Computed values

[DFT-PBEsol] La2AuCu2 (space group P4/mbm): density of states within about 0.4 eV of the Fermi level = 0.775 states/eV per atom
[DFT-HSE06] Ti2SiN (space group P63/mmc): density of states within about 0.4 eV of the Fermi level = 0.320 states/eV per atom
[DFT-HSE06] Zr6FeAl2 (space group P-62m), neutral Fe-on-Zr antisite (13-fold site), 27-atom cell: density of states within about 0.4 eV of the Fermi level = 0.721 states/eV per atom, spin polarisation near the Fermi level = -7.46 %, net spin moment of the cell = 4.356 μB, largest spin moment on one atom = 3.403 μB
[DFT-r2SCAN] PdAl4Si (space group R-3m), germanium replacing aluminum (4-fold site), 1 in 16: density of states within about 0.4 eV of the Fermi level = 0.303 states/eV per atom
[DFT-r2SCAN] ZrVGe (space group I4/mmm), Hf substituting for V, 1 in 10: density of states within about 0.4 eV of the Fermi level = 0.580 states/eV per atom
[rev-vdW-DF2] HfNbV2C4 (space group R3m): density of states within about 0.4 eV of the Fermi level = 0.415 states/eV per atom
[WC] Mg14ZnGa (space group P-6m2), neutral hydrogen interstitial defect, 48-atom cell: density of states within about 0.4 eV of the Fermi level = 0.362 states/eV per atom
[vdW-DF3-opt1] MoAl5 (space group R-3c): density of states within about 0.4 eV of the Fermi level = 0.274 states/eV per atom
[r2SCAN+SOC] Cu2HgGeSe2Te2 (space group C2): density of states within about 0.4 eV of the Fermi level = 0.097 states/eV per atom
[DFT-r2SCAN] CsCo2Se2 (space group I4/mmm), iodine replacing selenium, 1 in 10: density of states within about 0.4 eV of the Fermi level = 0.258 states/eV per atom, spin polarisation near the Fermi level = -84.26 %, net spin moment of the cell = 24 μB, largest spin moment on one atom = 2.218 μB
[DFT-PBEsol] Zr2VCN2 (space group P3m1), Mn substituting for V, 1 in 4: density of states within about 0.4 eV of the Fermi level = 0.343 states/eV per atom, spin polarisation near the Fermi level = 9.66 %, net spin moment of the cell = 3.714 μB, largest spin moment on one atom = 2.253 μB
[AM05] TiIrCuAl (space group F-43m), cobalt replacing iridium, 1 in 8: density of states within about 0.4 eV of the Fermi level = 0.663 states/eV per atom